First-principles data

## initially clean Mo(110) with 14.3 S atoms added per nm², recoil ejection of S from the surface, outward normal impulse on an outermost sulfur atom bound to 1 surface molybdenum atom, recoil energy 6.231 eV, one trajectory in a 0.84 nm² simulation cell at 0 K
r²SCAN molecular dynamics results
peak retarding force on the recoiling sulfur atom: 3.68 eV/Å
vertical distance risen by S at the point of strongest force: 0.70 Å
exit angle relative to the surface normal as the sulfur breaks free: 56 deg
lateral kinetic energy of the S atom as it clears the surface: 0.54 eV
E_kin of the slab at the instant the ejected S clears the surface: 0.22 eV
largest substrate-atom displacement u_max at the instant the emitted S gets clear: 0.50 Å